Calculated properties

Q: What does hybrid DFT (HSE06) give for Ag$_{4}$CO$_{6}$Si in Pm, no. 6 (remark: doubtful: it includes the strain energy of another functional's geometry)?
A: The ΔH$_{mix}$ relative to Ag$_{2}$CO$_{3}$ (P21/m) and Ag$_{2}$SiO$_{3}$ (P21/m) is 7.568 meV atom⁻¹.